Simulation summary

ScCrH2 (Pmmm) by DFT (LDA) (remark: doubtful: it includes the strain energy of another functional's geometry) -> formation enthalpy -0.3 eV atom⁻¹
CdZn (P-6m2) by PET-OMat-S (machine-learned potential) -> formation enthalpy 0.1 eV atom⁻¹
W6PtPd (P4/mmm) by PET-OMat-S (machine-learned potential) -> formation enthalpy 0.1 eV atom⁻¹
ZrTi3Si4 (Pmm2) by DFT-PBE -> formation enthalpy -0.5 eV atom⁻¹
Y2ScAlN4 (R3m) by SCAN (remark: doubtful: it includes the strain energy of another functional's geometry) -> formation enthalpy -1.8 eV atom⁻¹
TiSiC2 (P3m1) by SevenNet-l3i5 (machine-learned potential) -> formation enthalpy -0.2 eV atom⁻¹
Sr3Ta2SnO9 (P4/mmm) by DFT-PBE -> formation enthalpy -2.6 eV atom⁻¹
Y2Sc2AlN5 (R3m) by MACE-MPA-0 (machine-learned potential) -> formation enthalpy -1.6 eV atom⁻¹
PbGe3SeSTe2 (Pm) by DFT-PBE -> formation enthalpy -0.2 eV atom⁻¹
RbLiTaNbO6 (R3m) by DFT-PBE (remark: doubtful: it includes the strain energy of another functional's geometry) -> formation enthalpy -2.5 eV atom⁻¹
SrCoTeO2 (P4/mmm) by DFT-PBE -> formation enthalpy -0.6 eV atom⁻¹
BiSbTe3 (Cm) by MACE-MPA-0 (machine-learned potential) (remark: doubtful: it includes the strain energy of another functional's geometry) -> formation enthalpy -0.1 eV atom⁻¹